Calculated properties

Ti5Sn3 (P63/mcm), As substituting for Sn, 16.7% As by r2SCAN+SOC → DOS within ~0.4 eV of E_F 0.815 states/eV per atom
VTi2Se6 (C2/m) by rVV10 → DOS within ~0.4 eV of E_F 0.497 states/eV per atom, spin polarization near E_F 43.05 %, Voigt–Reuss–Hill shear modulus 14.47 GPa, Young's modulus (Voigt–Reuss–Hill average) 38.31 GPa, maximum site-projected spin moment 1.106 Bohr magnetons, Voigt-Reuss-Hill Poisson ratio ν_VRH 0.323
BiPt2Se3 (R-3m), In incorporated on the Bi sublattice (In_Bi), 1 in every 4 substituted by r2SCAN+D3(BJ) → DOS within ~0.4 eV of E_F 0.373 states/eV per atom
ordered LaP0.8Sb0.2 (C2/m), neutral vacant La site (Va_La) (next to 5 P and 1 Sb), supercell size: 30 atoms by BLYP → DOS within ~0.4 eV of E_F 0.496 states/eV per atom
Sc4GeS2 (P21/m) by DFT-HSE06 → DOS within ~0.4 eV of E_F 0.459 states/eV per atom
Pt2IrRuLa8 (P2/m) by rev-vdW-DF2 → DOS within ~0.4 eV of E_F 0.982 states/eV per atom
InNi2PdSb (P3m1), neutral vacant In site (Va_In), supercell size: 30 atoms by r2SCAN+rVV10 → DOS within ~0.4 eV of E_F 0.559 states/eV per atom
WTaSe3Te (Imm2), neutral Te on the Se site (Te_Se) (site 2 of 3), supercell size: 24 atoms by SOGGA11 → DOS within ~0.4 eV of E_F 0.460 states/eV per atom